Computed values

r2SCAN+rVV10 run on Rb3TlAs2 (#72), (101) face finished: specific surface energy = 0.34 J m-2
r2SCAN+rVV10 run on K2Cd2O3 (#14), (10-2) face finished: specific surface energy = 0.59 J m-2
GGA-PBE run on hcp Os, (10-10) face finished: specific surface energy = 3.44 J m-2
GGA-PBE run on ThPb3 (Pm-3m), (100) surface finished: specific surface energy = 0.55 J m-2
vdW-DF3-opt2 run on TlBiCl6 (#12), (100) face finished: specific surface energy = 0.10 J m-2
GGA-PBE run on CsCl-type HfOs, (100) face finished: specific surface energy = 2.74 J m-2
r2SCAN+rVV10 run on BiRhS (#198), (210) face finished: specific surface energy = 1.22 J m-2
r2SCAN meta-GGA run on LaIr2Si2 (I4/mmm), (001) surface finished: specific surface energy = 1.40 J m-2
r2SCAN+rVV10 run on Y3Rh2 (#148), (01-12) face finished: specific surface energy = 1.45 J m-2
GGA-PBE run on Th2Ge (#140), (001) face finished: specific surface energy = 1.28 J m-2
r2SCAN+D4 run on YGeCl5 (#11), (10-2) face finished: specific surface energy = 0.12 J m-2
r2SCAN meta-GGA run on MgSeO3 (#62), (001) face finished: specific surface energy = 0.35 J m-2